First-principles data

1. In1 N4 Sc3 (C2/m, monoclinic), -1.5% [001] uniaxial strain: DFT-PBE lattice constant a 14.02 Å, lattice constant b 3.242 Å, lattice constant c 10.49 Å, density 5.395 g/cm³, mean distance to the nearest neighbour 2.237 Å, shortest distance from N to its first shell of neighbours 2.203 Å